Within detailed balance with unit sticking on rev-vdW-DF2, CH3CCH adsorbed on Ru(10-11) (remark: this method missed its lab check on binding energies) is found to have a log10 of the desorption rate constant in s⁻¹ (200 °C) of -17.6, a log10 of the desorption rate constant in s⁻¹ (300 °C) of -11.5 and a log10 of the desorption rate constant in s⁻¹ (400 °C) of -7.3. Within detailed balance with unit sticking on r2SCAN+rVV10//rev-vdW-DF2, Al(C2H5)I2 adsorbed on Al-terminated γ-TiAl(110) (remark: the same calculation in rev-vdW-DF2 missed its lab check on binding energies; some starts fell apart, so it may be short-lived; the slab's lower magnetic state isn't used) is found to have a log10 of the desorption rate constant in s⁻¹ (200 °C) of -3.6, a log10 of the desorption rate constant in s⁻¹ (300 °C) of 0.1 and a log10 of the desorption rate constant in s⁻¹ (400 °C) of 2.6. Within detailed balance with unit sticking on RPBE//rev-vdW-DF2, CH2CO adsorbed on Rh(111) (remark: the same calculation in rev-vdW-DF2 missed its lab check on binding energies) is found to have a log10 of the desorption rate constant in s⁻¹ (200 °C) of 9.9, a log10 of the desorption rate constant in s⁻¹ (300 °C) of 11.2 and a log10 of the desorption rate constant in s⁻¹ (400 °C) of 12.1. HCHO adsorbed on Ni-terminated δ-Ni2Si(100) (axes b < a < c) was studied in detailed balance with unit sticking on optB88-vdW//rev-vdW-DF2 (remark: the same calculation in rev-vdW-DF2 missed its lab check on binding energies), where its log10 of the desorption rate constant in s⁻¹ (200 °C) equals 6.0, its log10 of the desorption rate constant in s⁻¹ (300 °C) equals 7.9 and its log10 of the desorption rate constant in s⁻¹ (400 °C) equals 9.2. SiHBr3 adsorbed on Si-terminated Mo3Si(110) was studied in detailed balance with unit sticking on optB88-vdW//rev-vdW-DF2 (remark: the same calculation in rev-vdW-DF2 missed its lab check on binding energies; some starts fell apart, so it may be short-lived), where its log10 of the desorption rate constant in s⁻¹ (200 °C) equals 10.4, its log10 of the desorption rate constant in s⁻¹ (300 °C) equals 11.4 and its log10 of the desorption rate constant in s⁻¹ (400 °C) equals 12.1. Within detailed balance with unit sticking on r2SCAN+rVV10//rev-vdW-DF2, CH3C(CH2)NH2 adsorbed on the Si-terminated CoSi2(111) surface (remark: the same calculation in rev-vdW-DF2 missed its lab check on binding energies) is found to have a log10 of the desorption rate constant in s⁻¹ (200 °C) of 2.9, a log10 of the desorption rate constant in s⁻¹ (300 °C) of 5.3 and a log10 of the desorption rate constant in s⁻¹ (400 °C) of 7.0. Within detailed balance with unit sticking on rev-vdW-DF2, O2 adsorbed on the Si-terminated NbSi2(10-12) surface (remark: this method missed its lab check on binding energies; some starts fell apart, so it may be short-lived) is found to have a log10 of the desorption rate constant in s⁻¹ (200 °C) of -11.2, a log10 of the desorption rate constant in s⁻¹ (300 °C) of -6.4 and a log10 of the desorption rate constant in s⁻¹ (400 °C) of -3.1. NH3 adsorbed on the Hf/N-terminated HfN(100) surface was studied in detailed balance with unit sticking on optB88-vdW//rev-vdW-DF2 (remark: the same calculation in rev-vdW-DF2 missed its lab check on binding energies; the program warned about an electronic state), where its log10 of the desorption rate constant in s⁻¹ (200 °C) equals 4.1, its log10 of the desorption rate constant in s⁻¹ (300 °C) equals 5.9 and its log10 of the desorption rate constant in s⁻¹ (400 °C) equals 7.2.